## ionizing electron–Fe(C2H4)(CO)3 collision in the gas phase that yields the Fe(CO)3 cation, a neutral C2H4 fragment and 2 free electrons
ωB97M-V//ωB97X-D3(BJ) results
remark: not checked against measurements; far from the other functionals; a ground state's spin is unsure
thermodynamic energy threshold E_thr at 0 K: 7.74 eV

## the gas-phase dissociative ionization e⁻ + RuHF2 → RuHF⁺ + F + 2 e⁻
ωB97M-V//ωB97X-D3(BJ) results
remark: not checked against measurements
thermodynamic energy threshold E_thr at 0 K: 13.69 eV

## the gas-phase dissociative ionization e⁻ + SiH2I → SiH2⁺ + I + 2 e⁻
r²SCAN-D4//ωB97X-D3(BJ) results
remark: not checked against measurements
thermodynamic energy threshold E_thr at 0 K: 11.52 eV

## dissociative electron ionisation of an isolated MoO2H2 molecule giving neutral MoO2H, H⁺ and 2 outgoing electrons
ωB97M-V//ωB97X-D3(BJ) results
remark: not checked against measurements
thermodynamic energy threshold E_thr at 0 K: 16.43 eV

## gas-phase ion-pair dissociation e⁻ + MoS2 → MoS⁺ + S⁻ + e⁻
CCSD(T)//ωB97X-D3(BJ) results
remark: not checked against measurements; some of this molecule's thresholds have a large triples correction; spin-contaminated
thermodynamic energy threshold E_thr at 0 K: 9.96 eV

## gas-phase dissociative electron attachment e⁻ + Si(CH2tBu)(OMe)3 → Si(OMe)3⁻ + CH2tBu
B2GP-PLYP-D3(BJ)//ωB97X-D3(BJ) results
remark: not checked against measurements
thermodynamic energy threshold E_thr at 0 K: 2.66 eV

## reaction CuCl(OH2)(g) + e⁻ → CuCl(g) + H2O⁺(g) + 2e⁻
r²SCAN-D4//ωB97X-D3(BJ) results
remark: not checked against measurements
thermodynamic energy threshold E_thr at 0 K: 13.70 eV

## gas-phase dissociative ionization e⁻ + BH2(NEt2) → BH(NEt2)⁺ + H + 2 e⁻
B2GP-PLYP-D3(BJ)//ωB97X-D3(BJ) results
remark: not checked against measurements
thermodynamic energy threshold E_thr at 0 K: 10.45 eV